Calculated properties

Task: estimate the r²SCAN+rVV10 result for hexagonal SnAg7 in P-6m2.
Answer: volume 17.6 Å³/atom

Q: What does hybrid DFT (HSE06) give for CdBr in R-3m?
A: The formation energy is -0.72 eV/atom.

Task: estimate the hybrid DFT (HSE06) result for Rb2Cr2O7 in C2/c.
Answer: calculated least direct gap 4.32 eV and calculated band gap with spin-orbit coupling 4.31 eV

Task: estimate the hybrid DFT (HSE06) result for tetragonal GaKTe2 in I-42d.
Answer: calculated least direct gap 2.12 eV

Q: What does DFT (r2SCAN) give for cubic TcAl2Cl6 in Fm-3m?
A: The largest atomic moment is 2.00 μB, the magnetisation is 0.00 T and the lead of parallel spins over the best other order is -15 meV per magnetic atom.

Q: What does isotropic Eliashberg theory in PBEsol give for orthorhombic Mg2BaLi10 in Fmmm?
A: The superconducting temperature by isotropic Eliashberg theory is 0.3 K.

Task: estimate the harmonic phonons (r²SCAN, with PBEsol+U's Born charges) result for monoclinic Li4Ni3Ti3O16Te2 in Cm.
Answer: zero-point energy by r2SCAN 70.5 meV per atom, top of the phonon spectrum by r2SCAN 785 cm⁻¹, lowest phonon among the waves that double the cell (negative if imaginary) by r2SCAN 46 cm⁻¹, ratio of the lowest phonon gap's upper edge to its lower (1 if there is no gap) by r2SCAN 1 and harmonic heat capacity per volume at 298 K by r2SCAN 2.895 MJ/(m³·K)

Q: What does strained cells' levels (r²SCAN, without spin-orbit coupling) give for orthorhombic Cu2BaSe2?
A: The holes' deformation potential is 1.8 eV.

Task: estimate the Boltzmann equation in r²SCAN+U result for NiSb2O4 in P42/mbc.
Answer: share of the lattice thermal conductivity that is tunnelling between modes at 300 K by the Boltzmann equation in r2SCAN+U 10.00 % and mean width of the phonons, as a share of their frequency, in r2SCAN+U at 300 K 2.0 %

Q: What does r²SCAN+D4 give for rhombohedral Au2Sb3 in R-3m?
A: The magnetic moment is 0.00 μB/atom.

Q: What does r²SCAN+U with the gap of HSE06, with independent particles give for grattarolaite (Fe3O3(PO4)) in R3m?
A: The film's extinction coefficient k at 248 nm is 0.96 and the film's refractive index n at 248 nm is 2.31.

Task: estimate the DFT (r2SCAN) result for tetragonal Pb6DyNa in P4/mmm (remark: 4f moments left out).
Answer: magnetic moment 0.00 μB/atom

Q: What does DFT-PBEsol give for orthorhombic Ru2Tm3Ge3 in Cmcm?
A: The shear modulus is 63 GPa and the Young's modulus is 162 GPa.

Q: What does a fit to the RPA's screening (on r²SCAN's bands) give for monoclinic Ga2Sb2C4N2H16S7 in C2/c?
A: The inverse range of the screening is 1.21 Å⁻¹.

Task: estimate the DFT (r2SCAN) result for cubic Ga2Ti3N in P4_132.
Answer: logarithmic mean energy of the phonons that couple in r2SCAN 27.8 meV, London penetration depth without defects in r2SCAN 99 nm, coherence length without defects in r2SCAN 405 nm and product of λ and the phonons' mean square energy in r2SCAN 429 meV²

Q: What does strained cells' stresses (r²SCAN+rVV10) give for rhombohedral PtZnO3 in R-3?
A: The longitudinal modulus, as AMSET was given it is 250 GPa.